Calculated properties

1. ordered Hf0.25Zr0.75S2 [R-3m, No. 166]: r²SCAN+rVV10 shifted to the HSE06 gap n(0) 2.80, ion-clamped dielectric constant 7.83, n at 589 nm 3.24, long-wavelength birefringence 0.422, birefringence value (Δn) at λ = 589 nm 0.644, threshold energy for direct absorption of 1 per micrometer 2.52 eV
2. La2Au3As3 (lanthanum gold arsenide) [P63/mcm, No. 193]: r²SCAN+rVV10 lanthanum electric field gradient (Vzz) 0.52 ×10²¹ V/m², EFG asymmetry (La) 0.00, modulus of the lanthanum nuclear quadrupole coupling e²Qq/h 2.58 MHz, highest La NQR frequency 0.553 MHz, arsenic electric field gradient (Vzz) -16.7 ×10²¹ V/m², EFG asymmetry (As) 0.67